DFT results

compound	symmetry	system	method	remark	result
La<sub>2</sub>FeO<sub>2</sub>S<sub>2</sub>	C2/m, No. 12	(010) face, 5.8 Å film	PBEsol	-	ionisation energy 2.28 eV
Mg<sub>2</sub>CdZn<sub>3</sub>O<sub>6</sub>	P3m1, No. 156	Ag atom occupying a Zn lattice site (Ag<sub>Zn</sub>) (site 1 of 3), 1 in 9	PBEsol	-	lattice parameter a 3.311 Å; unit-cell parameter c 16.04 Å; average bond length at the dopant site (4 nearest neighbors) 2.237 Å; volumetric strain based on volume per atom 1.286 %
CrAlB<sub>3</sub>	Cm, No. 8	(010) face, 4.4 Å film	PBEsol	doubtful	near-Fermi-level density of states (DOS, window half-width ≈ 0.2 eV) 0.523 states/eV per atom
Nb<sub>2</sub>RuWO<sub>8</sub>	P-1, No. 2	-	PBEsol	-	near-Fermi-level density of states (DOS, window half-width ≈ 0.4 eV) 0.710 states/eV per atom